Computed values

Compound & System & Theory & Electron affinity [eV] \\
\hline
In$_{2}$Ga$_{4}$SeS$_{5}$ & Zn atom occupying a Ga lattice site ($\mathrm{Zn_{Ga}}$) (site 1 of 4) in a sheet, 1/12 substitution & DFT-PBE & 5.6 \\